We ran a mean-field microkinetic model on r²SCAN+rVV10//rev-vdW-DF2 (worse than guessing on published processes) on thermal ALD of Ru on Ru(0001) from Ru(hfac)2(CO)2, then CH3CH2I, then H2 (doses: 10 Pa for 2 s then 100 Pa for 10 s then 100 Pa for 10 s, with 5 s purges, hfac: hexafluoroacetylacetonate) (remark: this model missed its lab check; the model has no sink for the precursor's carbon, so any that stays limits growth; self-limited growth, with solid C favoured) and found that its net Ru deposition per ALD cycle at 200 °C is 0.53 atoms/nm².